Computed values

InBi4Se7 [#164], neutral bismuth vacancy (site 1 of 2), 36-atom supercell, referenced to the pure elements by r²SCAN+D3(BJ) => E_f 0.06 eV
Sn4GeSi3 [Amm2], Pb substituting for Ge, 1 in 4 by HSE06 => calculated width of the largest electronic gap close to E_F 0.428 eV, calculated HOMO-LUMO gap 0.428 eV
YSiO(11-20) slab [#166], film thickness 5.6 Å by HSE06 => calculated bandgap 0.19 eV
Sr2Pd4Ge3Si [#115], substitutional gold impurity at the palladium site (site 3 of 3), 1 out of 16 by PBEsol => ΔE_sub 0.48 eV
YbPt5 [#191] by r²SCAN (remark: doubtful: two programs disagree under PBEsol) => D(E) averaged from about 0.4 eV below to about 0.4 eV above E_F 0.602 states/eV per atom
Hg3SSe2 [#36] by PET-OMAD-S (machine-learned potential) => incompressibility 52 GPa
Sr4In2Ga [R-3m], (10-11) surface, 9.5 Å film by BEEF-vdW (remark: doubtful: it includes the strain energy of another functional's geometry) => surface energy γ 0.60 J/m2
MnPtCuAl(110) slab [#216], film thickness 10.6 Å by PBEsol => surface energy γ 1.66 J/m2
CdSnZnO3 [#11] by PBEsol (remark: doubtful) => m_h* (harmonic average over directions) 1.020 m0
K2NiF4-type Ca2SiO4(100) slab, film thickness 3.6 Å by PBEsol => conduction band minimum below the vacuum level 1.45 eV
TaNbNi(100) slab [#70], film thickness 6.3 Å by HSE06 (remark: doubtful: it includes the strain energy of another functional's geometry) => surface energy γ 2.61 J/m2
Pt2PdGe4(11-20) slab [#166], film thickness 9.9 Å by r²SCAN => average nearest-neighbor distance ⟨d_NN⟩ 2.487 Å, slab thickness between the outermost nuclei 8.369 Å, min. internuclear distance 2.410 Å
LiReO3 [#161] by r²SCAN => D(E) averaged from about 0.4 eV below to about 0.4 eV above E_F 0.444 states/eV per atom
Sc2AlNbO7(010) slab [#8], film thickness 8.9 Å by HSEsol => conduction band minimum below the vacuum level 2.06 eV
Mg2PdGa3 [#194] by PBEsol => lowest zone-center optical phonon frequency (negative if imaginary) 52.92 cm-1
Ga3P2As [#186], substitutional cadmium impurity at the gallium site (next to 1 As and 3 P), 1 out of 24 by PBEsol => calculated width of the largest electronic gap close to E_F 0.780 eV, calculated HOMO-LUMO gap 0.000 eV